First-principles data

| Crystal | Symmetry | Case | Method | Result |
|---|---|---|---|---|
| tetragonal Ba2Cu2F2PSb | P4mm, tetragonal | - | PBEsol+U | electronic density of states near the Fermi level (within about 0.2 eV) 0.353 states/eV per atom |
| rhombohedral GaInSe3 | R3m, rhombohedral | - | rev-vdW-DF2 | electronic density of states near the Fermi level (within about 0.2 eV) 0.202 states/eV per atom |
| Hf3Zr5Zn2 | Amm2 | - | PBEsol | electronic density of states near the Fermi level (within about 0.2 eV) 1.087 states/eV per atom |
| monoclinic Hf2SnTe6 | C2/m, monoclinic | - | AM05 | electronic density of states near the Fermi level (within about 0.2 eV) 0.366 states/eV per atom |
| monoclinic NiPdSi4Ti2 | Pm, monoclinic | -3.6% uniaxial strain along [010], other dimensions held | HSE06 | electronic density of states near the Fermi level (within about 0.2 eV) 0.244 states/eV per atom |
| monoclinic Ge2La3Sn4 | C2/m, monoclinic | - | LDA+SOC | electronic density of states near the Fermi level (within about 0.2 eV) 0.561 states/eV per atom |
| tetragonal AuLiPd6 | P4/mmm, tetragonal | - | r2SCAN+SOC | electronic density of states near the Fermi level (within about 0.2 eV) 0.971 states/eV per atom |
| Y2Ni4AlGe3 | P-4m2 | +1.5% uniaxial strain along [100] | HSE06 | electronic density of states near the Fermi level (within about 0.2 eV) 0.432 states/eV per atom; elastic strain energy 1.442 meV/atom; σ (uniaxial, tension positive) 2.157 GPa |